## Cd2YSbO6 in R3
r2SCAN results
me*: 0.30 m_e

## Mg2Pb5S4Se3 in R3m
PBEsol results
formation energy from the elements: -0.75 eV/atom

## YPd2Sn in Fm-3m, at 7.5 GPa
AM05 results
average DOS within approximately ±0.2 eV of the Fermi level: 0.498 states/eV per atom
⟨vF⟩: 4.995 10⁵ m/s

## ordered In0.25Al0.75Sb in P-4m2
HSE06@PBE results
theoretical energy band gap: 1.56 eV

## cubic HgTe in F-43m, -0.5% uniaxial strain along [110]
r2SCAN results
volumetric mass density: 7.666 g/cm³
average nearest-neighbor distance: 2.847 angstrom
shortest Te–neighbor distance in the first coordination shell: 2.847 angstrom
longest Te bond length in the first coordination shell: 2.848 angstrom
mean transverse normal strain: 0.178 %
measured: unstrained HgTe (cubic, F-43m): density = 8.12 g/cm³

## Sr2Sc2O5 in P4/mmm
BLYP results
theoretical energy band gap: 2.17 eV

## Co2CuAl3 in C2/m
r2SCAN results
average DOS within approximately ±0.4 eV of the Fermi level: 0.321 states/eV per atom
degree of spin polarisation around EF: -5.90 %
maximum site-projected spin moment: 1.025 Bohr magnetons

## ordered BaSe0.25Te0.75 in Cmmm, -0.8% biaxial strain in the (001) plane
r2SCAN results
unit-cell edge length a: 9.773 angstrom
b-axis lattice constant: 13.81 angstrom
cell parameter along the c axis: 4.949 angstrom
volumetric mass density: 5.026 g/cm³
average nearest-neighbor distance: 3.425 angstrom
shortest Te–neighbor distance in the first coordination shell: 3.454 angstrom

## ordered SrGaAlTe0.5S3.5 in Cm
PBEsol results
polycrystalline transverse sound velocity: 2.401 km/s
Debye temperature (elastic): 275.7 K

## Mg3Zr2TiN6 in C2/m
r2SCAN results
formation energy from the elements: -1.57 eV/atom

## Ga2AlAsTe3 in Cm
HSE06 results
remark: doubtful
hole effective mass (harmonic mean over directions): 0.349 m_e

## AgInGeSe4 in I-4
HSE06 results
atomic volume: 27.0 Å3/atom

## SrGe2Br6 in C2/m
r2SCAN+rVV10 results
average distance between Br and its 3 nearest neighbours: 2.893 angstrom

## ordered Sr0.5Ca0.5HfN2 in P4mm
HSE06 results
atomic volume: 16.2 Å3/atom

## GaAlPN in Pmm2
r2SCAN results
average DOS within approximately ±0.2 eV of the Fermi level: 0.031 states/eV per atom
G_VRH: 74.13 GPa
isotropic Young's modulus in the Voigt–Reuss–Hill (VRH) scheme: 186.2 GPa
ν_VRH: 0.256
empirically predicted hardness HV: 11.19 GPa
vL (polycrystal): 7.618 km/s

## BaSrO8 in C2
OFR2 results
formation energy from the elements: -1.15 eV/atom